First-principles data

Compound & Space group & Functional & Result \\
\hline
Sc2In2Se5S & Cm, no. 8 & HSE06+D3(BJ) & calculated min. direct gap 1.679 eV; hole eff. mass (directional harmonic avg.) 0.415 mₑ \\
MgAl2ZrO6 & P-3m1, no. 164 & HSE & calculated min. direct gap 3.244 eV \\
BeZnSnPbAs4 & I-4 & HSE & calculated min. direct gap 0.484 eV \\
CsAcTeSe & R3m, no. 160 & HSE & calculated min. direct gap 3.073 eV \\